DFT results

orthorhombic CaCdMn₂Bi₄ in Pmm2, orthorhombic / PBEsol / theoretical density 8.958 g cm⁻³ / mean NN distance 2.971 Å / cell length a 4.364 Å / lattice constant b 4.387 Å / c-axis lattice parameter 10.63 Å
beta-cesium chloride, -2% equibiaxial strain in (001) / HSE06@PBE / theoretical direct gap Eg,dir 6.432 eV; vs measured: unstrained CsCl (Pm-3m): band gap = 8.3 eV
chalcopyrite silver gallium selenide, +4.5% equibiaxial strain in (001) / PET-MAD-S 1.6+D3(BJ) (machine-learned potential) / elastic strain energy 13.97 meV/atom / ⟨σ∥⟩ (tension positive) 2.020 GPa
trigonal Ga₄PAs₃ in P3m1, trigonal / PET-MAD-S 1.6 (machine-learned potential) / average volume per atom 22.2 Å³ per atom
orthorhombic W₃Mo₃B₂P₂ in Amm2, orthorhombic, -2% equibiaxial strain in (001) / PBEsol / first-shell W bond distance (max.) 3.010 Å / ε⊥ (normal to the (001) plane) 1.822 %
cubic Sr₂MnReO₆ in Fm-3m, cubic / SCAN (remark: doubtful) / N(E) within ~0.2 eV of EF 0.377 states/eV per atom / spin polarisation of the electronic states near the Fermi level -25.62 % / maximum local spin moment 3.359 μB
monoclinic Ga₄NPAs₂ in Cm, monoclinic / HSE06 (remark: doubtful: the step to a band edge, which was taken from another method's bands, may not hold here) / theoretical E_gap 0.00 eV
hexagonal BaVGe₃O₉ in P-6c2, hexagonal / PBE+U / maximum local spin moment 1.000 μB
trigonal Mo₄SSe₇ in P3m1, trigonal / PBE+D3(BJ) / average volume per atom 19.4 Å³ per atom
cubic barium titanate / GW (G₀W₀@PBE) / theoretical E_gap 3.10 eV; vs measured: band gap = 3.41 eV (thermal gap from high-temperature equilibrium conductivity (above 600 C), conductivity minimum vs PO2)
berthierite (FeSb₂S₄), -1.2% equibiaxial strain in (001) / PET-OMAD-S (machine-learned potential) / elastic strain energy 2.084 meV/atom / ⟨σ∥⟩ (tension positive) -1.474 GPa
trigonal WRe₃Se₂Te₆ in P3m1, trigonal / LDA / magnetic moment 0.08 Bohr magnetons per atom